Calculated properties

compound  functional  remark  result
gas-phase ion-pair formation e⁻ + SnMe(OH)3 → Sn(OH)3⁻ + CH3⁺ + e⁻  CCSD(T)//ωB97X-D3(BJ)  not checked against measurements  thermochemical threshold at 0 K 9.75 eV
surface step MoCl4* + B* → MoCl3* + BCl* on the (321) face of molybdenum  harmonic transition-state theory on optB88-vdW//rev-vdW-DF2  the same calculation in rev-vdW-DF2 missed its lab check on barriers; a lower path, on which other bonds change too, may exist; a reactant or product has no intact minimum  log10 of the forward rate coefficient in s⁻¹ per surface site at 200 °C, for unit coverages of the reactants 0.9; log10 of the forward rate coefficient in s⁻¹ per surface site at 300 °C, for unit coverages of the reactants 2.9; log10 of the forward rate coefficient in s⁻¹ per surface site at 400 °C, for unit coverages of the reactants 4.3